rhombohedral Zn₂SnGeO₆ (R3) | rigid-ion Morse (force field) | elastic tensor component C44 47.56 GPa | ν_VRH 0.310 | aggregate compressional wave velocity VP 6.273 km s⁻¹ | speed of sound (shear waves, polycrystal) 3.294 km s⁻¹ | Debye temperature ΘD from the average sound velocity 501.7 K
Cr2HfCN2 (P3m1) | MACE-MPA-0 (machine-learned potential) | elastic tensor component C44 5.15 GPa | ν_VRH 0.413